Simulation summary

Calculations on adsorbed COS on the hydroxylated (1̄11) surface of monoclinic HfO₂, with 2.3 terminal and 2.3 bridging OH groups per nm² (adsorbed without dissociation, 0.76/nm²) with ωB97M-V//r2SCAN+rVV10 (remark: not checked against measurements; at best metastable, as a reacted form is lower in r2SCAN+rVV10) yield an adsorption energy (negative if bound) of -0.83 eV.
Calculations on a copper dopant on a gallium site (Cu_Ga) in beta-gallium(III) oxide in C2/m, no. 12 (charge -1, spin 1/2, on the Ga site with 6 O at a mean 2.00 Å, about C1 symmetry, nucleus: Ga with 4 O at 1.82 to 1.88 Å, 3.32 Å from the atom with the most spin, mean of 2 alike) with DD-PBE0 on HSE06 geometries (remark: the isotropic part lacks core polarization) yield an isotropic hyperfine parameter a(⁶⁹Ga) of 12.0 MHz and a ⁶⁹Ga anisotropic hyperfine parameter b (A∥ = a + 2b) of 1.50 MHz.
Calculations on gaseous Ta(SH)2 (name: bis(sulfanyl)tantalum) with ωB97X-D3(BJ) (remark: a ground state's spin is unsure) yield a ZPVE of 0.467 eV, a min. harmonic vib. freq. of 86 cm-1 and a highest harmonic frequency of 2500 cm-1.
Calculations on the reaction Ni(Me-amd)* → Ni* + Me-amd* on Ni(111) (Me-amd: N,N'-dimethylacetamidinate) with r2SCAN+rVV10//rev-vdW-DF2 (remark: this method puts whole depositions too far uphill) yield a ΔrE for separately adsorbed species of 0.18 eV.